Computed values

Formula & Symmetry & System & Functional & Result \\
\hline
monoclinic K$_{2}$ZnI$_{4}$ (dipotassium tetraiodozincate) & P2$_{1}$ & - & r²SCAN+rVV10 & rigidity modulus 6 GPa; E 15 GPa \\
orthorhombic Ca$_{2}$RhO$_{4}$ & Cmce & - & r²SCAN, from the optical spectrum & ħω_p (Drude) 2.22 eV \\
cubic Y$_{3}$Se$_{4}$ & Pm$\bar{3}$m & - & r²SCAN+rVV10 & ΔH$_{f}$ -2.09 eV atom⁻¹ \\
monoclinic Nb$_{2}$PdTe$_{6}$ & C2/m & - & DFT-r2SCAN & total magnetic moment per atom 0.00 μB/atom \\
tetragonal LaAgOTe & P4/mmm & - & DFT-r2SCAN & ΔH$_{f}$ -2.09 eV atom⁻¹ \\
hexagonal Na$_{2}$MgSi & P6$_{3}$/mmc & - & r²SCAN+rVV10 & crystallographic density D$_{x}$ 1.75 g/cm³; formation energy with respect to competing phases 4 meV per atom; cohesive energy 2.31 eV atom⁻¹ \\
monoclinic Sc$_{3}$Se$_{4}$ & C2/m & spin-orbit: if heavy & phonons alone in r²SCAN, at 300 K & phonon contribution to the electrical resistivity at room temperature at the r2SCAN level, with any spin-orbit coupling (SOC) correction included 37.37 μΩ·cm; electron mean free path λ at room temperature (r2SCAN, with any SOC correction) 7.5 nm \\
trigonal Fe$_{2}$Al & P$\bar{3}$m1 & - & revTPSS & atomic volume 11.9 Å3/atom \\
rhombohedral Cs$_{2}$NaPd$_{3}$IrTe$_{6}$ & R$\bar{3}$m & - & r²SCAN+rVV10 & ΔH$_{f}$ -0.68 eV atom⁻¹ \\
cubic V$_{2}$CrFe & Fm$\bar{3}$m & (111) surface, no spin & DFT-PBEsol & work function 3.95 eV \\
Pd$_{2}$I$_{3}$Br & No. 20 & - & DFT-r2SCAN & crystallographic density D$_{x}$ 5.69 g/cm³; formation energy with respect to competing phases 2 meV per atom; cohesive energy 2.55 eV atom⁻¹ \\
monoclinic LiCaCuSiS$_{4}$ & Pc & - & DFT-r2SCAN & clamped-ion dielectric permittivity ε(∞) 5.00; wavenumber of the lowest optical phonon at the Γ point 64 1/cm; maximum zone-center phonon frequency with LO-TO splitting 566 1/cm \\
CaHfNi2Sb2 & I-42d & temperature: 300, mass of: Ca, mass: 178.5 & Boltzmann equation in r²SCAN, with Ca's mass set to 178.5 & relative coherence contribution to the lattice thermal conductivity at room temperature (BTE, r2SCAN, one element's mass changed) 3.55 %; four-phonon scattering fraction for heat-carrying modes at room temperature from the Boltzmann transport equation with r2SCAN and an altered atomic mass for one element 3.8 %; κ-weighted median phonon MFP at room temperature with mass substitution on one element (Boltzmann transport, r2SCAN meta-GGA) 45.7 nm; lattice thermal conductivity along the a axis at room temperature from the Boltzmann transport equation in r2SCAN with the atomic mass of one element changed 5.56 W/m-K; b-direction κ$_{ph}$ at room temperature from the Peierls–Boltzmann equation at the r²SCAN level, with one element assigned a different atomic mass 5.56 W/m-K; lattice thermal conductivity along the c axis at room temperature (BTE, r2SCAN, one element's mass modified) 4.80 W/m-K \\
Ti2Nb3Co4CuSi5 & I-4m2 & - & DFT-HSE06 & computed min. direct gap 1.19 eV \\
hexagonal CsBaSb & P$\bar{6}$2m & - & DFT-r2SCAN & ΔH$_{f}$ -0.92 eV atom⁻¹ \\
Ag3CuSi2Te6 & P1 & - & perturbation theory (r²SCAN) & high-frequency dielectric constant used as input to AMSET 12.2 \\
hexagonal KH (potassium hydride) & P6$_{3}$/mmc & - & DFT-HSE06 & ω$_{max}$(Γ) in HSE06 without LO-TO splitting 787 1/cm; integrated molar absorption coefficient of the strongest IR line at the HSE06 level 1911 km/mol per formula unit; summed intensity of all IR-active modes per unit volume with the HSE06 hybrid functional 63.27 km/mol per Å³; relative contribution of the most intense peak to the total infrared intensity at the HSE06 level 66 %; position of the strongest IR peak (HSE06) 440 1/cm \\
MgZnGeO4 & P4122 & - & DFT-HSE06 & computed min. direct gap 4.85 eV; computed E$_{g}$^SOC 4.73 eV; crystallographic density D$_{x}$ 5.23 g/cm³; formation energy with respect to competing phases -6 meV per atom \\
tetragonal Cs$_{6}$O & I4/mmm & - & DFT-r2SCAN & computed band gap 0.00 eV \\
YNbCo2Sb2 & P-4m2 & temperature: 300 & DFT-r2SCAN & κ$_{L}$,c(300 K) from DFT (r2SCAN) + phonon BTE 10.35 W/m-K \\
SrYbHf2O6 & Pmn21 & - & DFT-r2SCAN & rigidity modulus 93 GPa; E 236 GPa \\
tetragonal Li$_{2}$CaTiO$_{4}$ & I$\bar{4}$2m & - & DFT-r2SCAN & ΔH$_{f}$ -2.93 eV atom⁻¹ \\
monoclinic Cu$_{8}$AlGe & P2$_{1}$ & wavelength: 633, thickness: 10 & r²SCAN, from the optical spectrum & ħω_p (Drude) 3.98 eV \\
tetragonal LaNi$_{2}$P$_{2}$ & I4/mmm & (102) surface, no spin & DFT-r2SCAN & work function 4.04 eV \\
tetragonal Zr$_{3}$W$_{4}$N$_{12}$ & P4/nbm & - & DFT-r2SCAN & ΔH$_{f}$ -0.85 eV atom⁻¹ \\
cubic In$_{4}$GeS$_{8}$ & F$\bar{4}$3m & - & r²SCAN+rVV10 & B$_{0}$ 56 GPa \\
cubic KMgBO$_{3}$ & P2$_{1}$3 & temperature: 300 & Boltzmann equation in the hybrid HSE06 & mean phonon thermal conductivity at room temperature from Boltzmann transport with the HSE06 hybrid functional 2.24 W/m-K; HSE06 Boltzmann-transport lattice thermal conductivity κ$_{l}$ along the poorest-conducting direction at room temperature 2.24 W/m-K; lattice thermal conductivity anisotropy ratio κ$_{max}$/κ$_{min}$ at room temperature (BTE, HSE06) 1.00; average phonon linewidth as a percentage of frequency at room temperature from a BTE calculation at the HSE06 level 3.50 %; coherence (tunnelling) conductivity normalised to total κ$_{L}$ at room temperature (HSE06 + BTE) 18.00 % \\
Th4C3N & R-3m & - & DFT-r2SCAN & total magnetic moment per atom 0.00 μB/atom \\
orthorhombic CrFeB$_{8}$ & P2$_{1}$2$_{1}$2 & - & DFT-r2SCAN & total magnetic moment per atom 0.00 μB/atom \\
triclinic YMg$_{5}$Al$_{9}$C$_{10}$ & P1 & - & DFT-HSE06 & computed band gap 2.17 eV \\
Al2Rh4O9 & P-3c1 & - & DFT-HSE06 & ΔH$_{f}$ -1.60 eV atom⁻¹ \\
tetragonal MgAs$_{4}$ & P4$_{1}$2$_{1}$2 & temperature: 300 & r²SCAN+rVV10 & κ$_{L}$ along the highest-κ direction at room temperature (r2SCAN, BTE) 3.69 W/m-K; r2SCAN-BTE orientationally averaged lattice thermal conductivity at room temperature in the isotopically pure limit 3.43 W/m-K; τ$_{4ph}$⁻¹/τ$_{tot}$⁻¹ for heat-carrying modes (r2SCAN-BTE, T = 300 K) 6.1 %; phonon mean free path at 50% cumulative lattice thermal conductivity at room temperature (BTE, r2SCAN) 50.3 nm; lattice thermal conductivity along the a axis at room temperature from the Boltzmann transport equation with r2SCAN 3.69 W/m-K; lattice contribution to the thermal conductivity along b at room temperature (Boltzmann transport, r2SCAN meta-GGA) 3.69 W/m-K \\